Computed values

r2SCAN predicts that Y3GeS2 in Immm, No. 71 has an electron occupation of the 4d subshell per yttrium atom of 2.0, an electron occupation of the 4s subshell per germanium atom of 1.3, an occupied Ge 4s band centre relative to EF of -8.59 eV, an electron occupation of the 4p subshell per germanium atom of 3.3, an occupied Ge 4p band centre relative to EF of -2.07 eV and an electron occupation of the 3p subshell per sulfur atom of 4.7.
r2SCAN predicts that Y3Al2Ge4 in C2/m has an electron occupation of the 4d subshell per yttrium atom of 2.1, an occupied Y 4d band centre relative to EF of -2.82 eV, an electron occupation of the 3p subshell per aluminum atom of 2.0, an occupied Al 3p band centre relative to EF of -4.80 eV, an electron occupation of the 4s subshell per germanium atom of 1.3 and an occupied Ge 4s band centre relative to EF of -8.89 eV.
r2SCAN+U predicts that magnesium manganese tantalum oxide (MgMnTaO6) in P42nm, No. 102 has an electron occupation of the 3d subshell per manganese atom of 4.7, an occupied Mn 3d band centre relative to EF of -4.20 eV, an electron occupation of the 5d subshell per tantalum atom of 2.3, an occupied Ta 5d band centre relative to EF of -3.97 eV, an electron occupation of the 2p subshell per oxygen atom of 4.9 and an occupied O 2p band centre relative to EF of -2.72 eV.
r2SCAN+rVV10 gives KTaH2Cl8 in P-1 an electron occupation of the 3p subshell per potassium atom of 6.0, a K 3p-band center vs. VBM (occupied states) of -11.39 eV, an electron occupation of the 5d subshell per tantalum atom of 3.2, an electron occupation of the 1s subshell per hydrogen atom of 0.4, a H 1s-band center vs. VBM (occupied states) of -4.86 eV and an electron occupation of the 3p subshell per chlorine atom of 5.4.